DFT results

Compound	Space group	System	Functional	Remark	Result
Al₂SbAs	P-4m2	Ru interstitial (Ruᵢ), alloy with ordered site occupancies, growth conditions best suited to forming the defect, μ_Ru − μ_Ru(elemental) = -1.3 eV	r²SCAN+rVV10 with HSE06 band edges	a lower state may be missing; not checked against measurements	formation energy in the +2 charge state with the Fermi level at the valence band maximum 2.05 eV; formation energy in the +1 charge state with the Fermi level at the valence band maximum 2.33 eV; formation energy in the 0 charge state with the Fermi level at the valence band maximum 3.21 eV; formation energy in the -1 charge state with the Fermi level at the valence band maximum 4.84 eV; formation energy in the -2 charge state with the Fermi level at the valence band maximum 6.54 eV; defect formation energy at mid-gap 3.00 eV
rhombohedral bismuth(III) telluride	R-3m	Li interstitial (Liᵢ), optimal growth conditions for doping, Li at -1.54 eV on a chemical-potential scale where the pure element is 0	r²SCAN+rVV10 with HSE06 band edges + a hydrogenic model with r²SCAN's band mass	a lower state may be missing; not checked against measurements	formation energy in the 0 charge state with the Fermi level at the valence band maximum 0.56 eV
Mg3CdTe4	P-43m	Sn on Te's site, an ordered alloy, in the growth that favours it most, with chemical potentials relative to the elements of 0 eV for Sn and -1.03 eV for Te	r²SCAN+rVV10 with HSE06 band edges	an unsure finite-size correction; not checked against measurements	formation energy in the +4 charge state with the Fermi level at the valence band maximum -0.07 eV
AlGa₇As₈	F-43m	Be replacing Al (Be(Al)), ordered phase of the alloy, optimal growth conditions for incorporation, chemical potentials of -0.1 eV (Be) and -0.94 eV (Al) relative to their elemental references	r²SCAN with HSE06 band edges	not checked against measurements	formation energy in the -1 charge state with the Fermi level at the valence band maximum 0.52 eV; defect formation energy at mid-gap -0.22 eV
Zn₇MgSe₈	F-43m	Rh replacing Zn (Rh(Zn)), ordered alloy, Wyckoff position 4b coordinated by 4 Se atoms at 2.47 Å on average, in the growth limit that minimizes the defect formation energy, with Rh and Zn chemical potentials of -0.02 and -0.85 eV referenced to the pure elements	r²SCAN with HSE06 band edges	not checked against measurements	formation energy in the +2 charge state with the Fermi level at the valence band maximum 0.88 eV; formation energy in the +1 charge state with the Fermi level at the valence band maximum 1.03 eV; formation energy in the 0 charge state with the Fermi level at the valence band maximum 1.58 eV; formation energy in the -1 charge state with the Fermi level at the valence band maximum 3.64 eV; formation energy in the -2 charge state with the Fermi level at the valence band maximum 6.88 eV; defect formation energy at mid-gap 1.58 eV
InAlP2	P-4m2	Cr on Al's site, in the growth that favours it most, with chemical potentials relative to the elements of -1.01 eV for Cr and -1.35 eV for Al	r²SCAN with HSE06 band edges	the defect may not keep this charge in a larger cell; not checked against measurements	formation energy in the +2 charge state with the Fermi level at the valence band maximum 1.53 eV
rhombohedral BTO	-	Nb replacing Ba (Nb(Ba)), optimal growth conditions for doping, Nb at -0.12 eV and Ba at -2.32 eV on a chemical-potential scale where the pure elements are 0	r²SCAN with HSE06 band edges	not checked against measurements	formation energy in the +3 charge state with the Fermi level at the valence band maximum -6.77 eV; formation energy in the +2 charge state with the Fermi level at the valence band maximum -4.30 eV; defect formation energy at mid-gap -0.83 eV
WO₃ (tungsten(VI) oxide)	P2₁/c	Mn interstitial (Mnᵢ), using elemental reference phases for the atomic chemical potentials	HSE06	a lower state may be missing; an unsure finite-size correction; a hybrid suits this metal reservoir poorly; not checked against measurements	formation energy in the +7 charge state with the Fermi level at the valence band maximum -12.50 eV
zircon (ZrSiO₄)	-	As interstitial (Asᵢ), optimal growth conditions for doping, As at 0 eV on a chemical-potential scale where the pure element is 0	r²SCAN with HSE06 band edges	a lower state may be missing; an unsure finite-size correction; not checked against measurements	formation energy in the +5 charge state with the Fermi level at the valence band maximum -6.34 eV; formation energy in the +4 charge state with the Fermi level at the valence band maximum -4.31 eV; formation energy in the -5 charge state with the Fermi level at the valence band maximum 35.93 eV